DFT results

Formula; Symmetry; System; Functional; Remark; Electron work function [eV]
Ag₅Al; -; (11-20) film, roughly 9 Å in thickness, a {110} face of the cubic parent, outermost silver substituted with palladium; DFT (PBEsol); -; 4.70
Ta₈V (110); I4/mmm; film thickness 13.8 Å; optB88-vdW; -; 5.09
Sc₆Sb₅Se (010); C2/m; film thickness 12.2 Å; DFT (PBEsol); -; 4.24
TiNbMoZn (110); P4mm; film thickness 4.6 Å; DFT-LDA; -; 4.15
CoTi2Si2; P4/mbm; (100) surface, 11.8 Å film; HSE06 hybrid DFT; -; 4.02
TiCoNiGa (110); F4̄3m; film thickness 4.1 Å; DFT (PBEsol); -; 4.26
VMn₅Ga₄ (110); P4/mmm; film thickness 4.0 Å; DFT-LDA; doubtful; 4.71
In3Te2; -; (11-20) film, about 9 Å thick, with Ga for the outermost In; HSE06 hybrid DFT; doubtful; 4.35
In₃Te (110); P4/mmm; film thickness 5.6 Å; r²SCAN+SOC; -; 4.11
LaCoBN (100); P4/nmm; film thickness 16.6 Å; DFT-LDA; -; 3.28
Zr₆AlAs₂ (101̄0); P6̄2m; film thickness 19.0 Å; HISS; -; 3.30
Nb₅VW₄ (101); P4/mmm; film thickness 12.5 Å; rev-vdW-DF2; -; 4.01
Ru₅Rh (112̄0); P6̄m2; film thickness 8.1 Å; HSE06 hybrid DFT; -; 4.34
Pd₂Au₂Bi; -; (100) film, slab thickness of about 14 Å, surface indexed in the ordered cell; r2SCAN meta-GGA; -; 4.80
Pd₂InGa (112̄0); P6₃/mmc; film thickness 8.3 Å; r2SCAN meta-GGA; -; 4.49
CsCl-type OsAl (110); -; film thickness 12.7 Å; DFT-LDA; -; 5.19
MnNi₂Zn (110); Fm3̄m; film thickness 4.0 Å; r2SCAN meta-GGA; -; 4.23
Au4InGa2; R-3m; (10-11) surface, 3.6 Å film; DFT-LDA; -; 4.57
TaGeSb (100); P4/nmm; film thickness 11.1 Å; HSE06 hybrid DFT; -; 4.43
Ir₄Pt₅ (100); I4/mmm; film thickness 12.4 Å; r2SCAN meta-GGA; -; 5.12
TiVCoAl (110); F4̄3m; film thickness 8.4 Å; DFT (PBEsol); -; 4.45
TaGa₂Al; -; (100) film, film thickness ca. 11 Å, Miller indices {110} in the underlying tetragonal lattice, Cd substitution at the outermost Al positions; HISS; -; 3.99
BaMgSi (010); Pnma; film thickness 4.8 Å; DFT (PBEsol); doubtful; 1.86
L10 VPt (110); -; film thickness 17.0 Å; r²SCAN+SOC; -; 4.76